DFT results

Crystal & System & Functional & Remark & Result \\
\hline
adsorbed manganese cluster of 4 atoms on clean MgO(100) & lowest-energy structure found, unreacted with the surface & HSE06+D3(BJ)//r²SCAN+rVV10 & the same calculation in r2SCAN+rVV10 missed its lab check & per-atom dissociation energy of the supported cluster into isolated adatoms 0.52 eV; E_bind per atom, free-atom reference (positive = stable) 1.41 eV; ΔE of fission into supported clusters of size 2 and 2 1.52 eV \\
Mg_n cluster (n = 3) on silylated α-cristobalite SiO2(101) (OSiMe3 coverage 2.4 nm⁻², OH coverage 2.4 nm⁻²) & lowest-energy structure found, unreacted with the surface & GGA-PBEsol & the same calculation in r2SCAN+rVV10 missed its lab check; an atom lies within the surface; may include a change of the surface itself; includes the cost of raising sunken adatoms to the surface & per-atom dissociation energy of the supported cluster into isolated adatoms 0.25 eV; single-atom removal energy, referenced to an isolated adatom on the surface 0.64 eV \\
clean m-HfO2(-111) surface with an adsorbed Re_5 cluster & lowest-energy structure found, unreacted with the surface & r²SCAN+rVV10 & this method missed its lab check; rests on an intact structure that is metastable against reacting with the surface & per-atom dissociation energy of the supported cluster into isolated adatoms 3.03 eV; single-atom removal energy, referenced to an isolated adatom on the surface 4.25 eV; ΔE of fission into supported clusters of size 3 and 2 5.05 eV \\
2-atom magnesium cluster supported on bare β-Si3N4(0001) & lowest-energy structure found, unreacted with the surface & HSE06+D3(BJ)//r²SCAN+rVV10 & the same calculation in r2SCAN+rVV10 missed its lab check; the intact adatom is only metastable; the surface is metastable, as it has a lower form & per-atom dissociation energy of the supported cluster into isolated adatoms -0.04 eV; single-atom removal energy, referenced to an isolated adatom on the surface -0.08 eV \\
In_6/1T-PtSe2 (monolayer) & lowest-energy structure found, unreacted with the surface & HSE06+D3(BJ)//r²SCAN+rVV10 & the same calculation in r2SCAN+rVV10 missed its lab check; the program warned about an electronic state & per-atom dissociation energy of the supported cluster into isolated adatoms 0.30 eV; E_bind per atom, free-atom reference (positive = stable) 2.13 eV; ΔE of fission into supported clusters of size 4 and 2 0.85 eV \\
a 2-atom Fe cluster on Co(0001) & lowest form found, unreacted with the surface & r²SCAN+rVV10 & this method missed its lab check & per-atom dissociation energy of the supported cluster into isolated adatoms 0.07 eV; single-atom removal energy, referenced to an isolated adatom on the surface 0.14 eV; energy per atom relative to the bulk metal 0.73 eV; E_bind per atom, free-atom reference (positive = stable) 4.16 eV \\
a 3-atom Fe cluster on bare TaC(100) & lowest form found, unreacted with the surface & RPBE & the same calculation in r2SCAN+rVV10 missed its lab check & per-atom dissociation energy of the supported cluster into isolated adatoms 0.59 eV; single-atom removal energy, referenced to an isolated adatom on the surface 0.85 eV; energy per atom relative to the bulk metal 1.07 eV; E_bind per atom, free-atom reference (positive = stable) 3.20 eV \\
a 4-atom Nb cluster on Pt(111) & lowest form found, unreacted with the surface & GGA-PBEsol & the same calculation in r2SCAN+rVV10 missed its lab check & per-atom dissociation energy of the supported cluster into isolated adatoms -0.31 eV; single-atom removal energy, referenced to an isolated adatom on the surface -0.17 eV; energy per atom relative to the bulk metal 0.38 eV; ΔE of fission into supported clusters of size 2 and 2 0.35 eV \\